{"formula": "NaCuH2S2", "sg": "Pm", "xc": "SevenNet-l3i5+D3(BJ) (machine-learned potential)", "lowest optical phonon frequency at Γ (imaginary shown as negative) [cm-1]": 32.51}